Calculated properties

Compound; Space group; Functional; Result
BGaP₂Si₄; I4̄; r2SCAN; "lattice constant a 5.186 angstrom; cell length c 10.38 angstrom; calculated density 3.030 g/cm^3; ⟨dNN⟩ 2.149 angstrom"
strontium mercury phosphide SrHg₂P₂; P3̄m1; r²SCAN+rVV10; DOS near EF (about ±0.2 eV) 0.041 states/eV per atom